| Compound | Space group | Case | Functional | Remark | Result |
|---|---|---|---|---|---|
| AlN | F-43m | at 3 GPa | DFT (LDA) | - | average electron effective mass 0.37 m0 |
| intermetallic PtCuNi2Al4 | Amm2 | - | DFT (r2SCAN) | - | formation energy per atom -0.7 eV/atom |
| scandium silver oxide (ScAg2O4) | I41/a | biaxial ε∥ = +1%, (001) plane | DFT (PBEsol) | - | strain energy 1.654 meV per atom; ⟨σ∥⟩ (tension positive) 2.603 GPa |
| vanadium antimonide (V3Sb) | Cmcm | - | DFT (PBEsol) | - | Debye temperature from elastic constants 348.5 K |
| magnesium lanthanum nickel antimonide (MgLaNi2Sb2) | P-3m1 | in the MgLaNi2As2 lattice | PBEsol+DMFT | - | maximum long-time d-shell magnetic moment in the paramagnetic phase 0.040 μ_B; instantaneous d-shell moment (maximum over sites) 0.872 μ_B; quasiparticle mass enhancement factor m*/mb 1.119 |
| Fe2 Mg4 Ni1 Rh1 Sb4 | I222 | - | HISS | - | calculated band gap 0.0 eV |
| intermetallic Y3PdIn5 | P-62m | under uniaxial strain of -0.75% in the [1-100] direction | AM05 | - | density of electronic states g(E) within roughly 0.2 eV on either side of the Fermi level 0.320 states/eV per atom |
| rhenium molybdenum sulfide (ReMoS4) | - | free-standing 2D crystal | DFT (LDA) | doubtful: it includes the strain energy of another functional's geometry | formation energy per atom -0.7 eV/atom |
| Br1 Li1 O2 | P42/ncm | under biaxial strain of +2.4% in the (001) plane, other dimensions fixed | HSE06+D3 | - | calculated band gap 3.3 eV |
| Br4 Cl2 Ir1 Rb2 | I4/mmm | - | BLYP | doubtful: the smearing may have much effect on the result | density of electronic states g(E) within roughly 0.2 eV on either side of the Fermi level 0.936 states/eV per atom; spin polarization near EF -29.64 %; maximum atom-resolved spin moment 0.336 μ_B |
| S1 Se7 Sn3 Ta1 | P3m1 | biaxial ε∥ = -1%, (0001) plane | rVV10 | - | mean atomic volume 25 Å^3/atom |
| layered hexagonal MgMoN2 | - | applied [11-20]–[0001] shear of +4.5% | AM05 | - | strain energy 10.71 meV per atom; τ_shear 7.950 GPa |